| Formula | Symmetry | Case | Method | Remark | Result | experimental value |
|---|---|---|---|---|---|---|
| BaSr₃Ti₄O₁₂ | #107 | - | HSE06 with spin-orbit coupling where it matters, at 300 K | - | electron density-of-states effective mass (HSE06) 1.06 m0 | - |
| Mn₃Pd₂ | #63 | - | RPBE | on (001) | E_pzc from RPBE -0.45 V; RPBE electric double-layer capacitance 23.1 μF/cm² | - |
| MgZn7O8 | Cm | - | r²SCAN | - | incompressibility 147 GPa | - |
| titania | #12 | - | r²SCAN | - | shear modulus 64 GPa; Young's modulus 173 GPa | TiO2 (phase not stated): shear modulus 111 GPa, Young's modulus 283 GPa (298 K, isotropic average from single-crystal elastic constants) |
| TaRe₂Rh₃ | #13 | - | r²SCAN | - | average energy of a set of vacancies 2.88 eV | - |
| LuBeAlO₄ | #62 | - | HSE06 | - | net spin moment 0.00 μ_B/atom | - |
| Ti₅C₃O₂ | #12 | - | r²SCAN | - | ΔE_f -1.78 eV atom⁻¹ | - |
| Ba₆N | #62 | - | r2SCAN+D3 | - | calculated bandgap energy 0.00 eV | - |
| CsAlTe2 | C2/c | - | r2SCAN+rVV10 | - | shear modulus 9 GPa; Young's modulus 24 GPa | - |
| B₇N₅ | #12 | - | r²SCAN | - | shear modulus 74 GPa; Young's modulus 177 GPa | - |
| RhZnP | Pnma | - | r²SCAN | - | shear modulus 38 GPa; Young's modulus 105 GPa | - |
| Mg2Nb2O7 | C2/m | (010) surface | r²SCAN | - | surface formation energy 0.78 J m⁻² | - |
| Rh₃BO₆ | #62 | - | r²SCAN | - | net spin moment 0.00 μ_B/atom | - |
| Zn₈Ge₆IrNbO₂₄ | #2 | - | r2SCANh | - | ΔE_f -1.71 eV atom⁻¹ | - |
| strontium nickelate | #62 | - | r2SCAN+rVV10 | - | V/N 11.8 Å^3/atom | - |
| NaSrCaSiO₄F | #69 | - | r²SCAN | - | ΔE_f -3.24 eV atom⁻¹ | - |